DFT results

Ba1 Zn3 [P63/mmc] / r2SCAN meta-GGA / bare plasma frequency ω_pl: 3.44 eV / root-mean-square Fermi velocity: 4.91 ×10⁵ m/s / product of resistivity and mean free path: 24.1 ×10⁻¹⁶ Ω m² / minimum plasma frequency: 1.56 eV / plasma frequency along the direction where it is highest: 5.54 eV / electrical resistivity times electron mean free path (ρ·λ) for transport along the best axis: 10.6 ×10⁻¹⁶ Ω m²
O3 Y2 [R-3c] / r2SCAN meta-GGA / EFG V_zz (Y): 5.33 ×10²¹ V/m² / (V_xx − V_yy)/V_zz at the Y site: 0.00 / EFG V_zz (O): -0.79 ×10²¹ V/m² / (V_xx − V_yy)/V_zz at the O site: 0.30 / modulus of the oxygen nuclear quadrupole coupling e²Qq/h: 0.491 MHz / maximum oxygen nuclear quadrupole resonance (NQR) frequency: 0.145 MHz
Be2 Na4 O5 Rb2 [P42/mnm] / r2SCAN meta-GGA / E(VB) − E(VB−1): 0.00 eV
Ga1 Mg1 N2 Ti4 [P-6m2] / r2SCAN meta-GGA / V/N: 13.7 Å³/atom
Ba8 O22 V7 [C2/m] / HSE06 hybrid DFT / calculated energy band gap: 1.68 eV
O4 Pu1 Rb3 [P2/c] / r2SCAN meta-GGA / DOS effective mass m_d* of the conduction band: 23 m₀ / effective density of states in the conduction band at 300 K: 2.7e+21 cm^-3 / energy offset of the next same-spin conduction band: 0.05 eV / m_h*: 12 m₀ / DOS effective mass m*_DOS (holes): 7.3 m₀ / 300 K effective density of valence-band states N_V: 4.9e+20 cm^-3
Ba1 K2 O4 Os1 [I-4m2] / r2SCAN meta-GGA / net magnetization: 0.25 μB per atom
Cl3 Cu1 Rb1 [C2/c] / r2SCAN+rVV10 / separation of the two highest valence bands in the VBM spin channel: 0.00 eV
C2 Nb4 S1 Si1 [P-6m2] / r2SCAN meta-GGA / bare plasma frequency ω_pl: 4.55 eV / root-mean-square Fermi velocity: 5.12 ×10⁵ m/s / product of resistivity and mean free path: 13.2 ×10⁻¹⁶ Ω m² / minimum plasma frequency: 4.25 eV / plasma frequency along the direction where it is highest: 4.69 eV / electrical resistivity times electron mean free path (ρ·λ) for transport along the best axis: 12.8 ×10⁻¹⁶ Ω m²
Rb5SbO4Cl2 [Amm2] / r2SCAN+rVV10 shifted to the HSE06 gap / optical absorption edge at 1 μm⁻¹ (direct transitions only): 4.96 eV / calculated E_onset − E_g: 0.38 eV / optical absorption edge at 10 μm⁻¹ (direct transitions only): 5.39 eV / α at 589 nm (direct transitions only): 0.00 per μm / ideal solar cell efficiency for a 0.5 μm thick absorber with direct absorption only: 0.0 %
Nb1 O7 P2 [P21] / r2SCAN meta-GGA / b-axis hole mass m_h,b: 5.6 m₀ / effective hole mass along a direction tilted 11° from the normal to the b–c plane: 7.1 m₀ / m_h at 11° to [001]: 13 m₀
In2 K2 Mn1 O6 [C2/m] / r2SCAN+U / E above hull: 25 meV per atom / density: 4.76 g/cc